First-principles data

Ga2SeS, sheet by HSE06 (remark: doubtful) => CBM depth below vacuum 3.57 eV
GeSb2Se4, ultrathin sheet by rev-vdW-DF2 (remark: doubtful) => E_vac − E_VBM 5.81 eV